{"compound": "CuZr", "space_group": "Pm-3m", "method": "LDA+SOC", "calculated bandgap [eV]": 0.0}
{"compound": "NaCl-type sodium hydride", "system": "-1% biaxial strain parallel to (001)", "method": "HSE", "calculated bandgap [eV]": 4.8}
{"compound": "CsRbI8", "space_group": "Pc", "method": "HSE", "calculated bandgap [eV]": 2.6}
{"compound": "CsCl-type cesium auride", "system": "-1% uniaxial deformation along [110]", "method": "B3LYP", "calculated bandgap [eV]": 1.9, "experiment": "unstrained CsAu (CsCl type, Pm-3m): optical gap = 2.6 eV (298 K)"}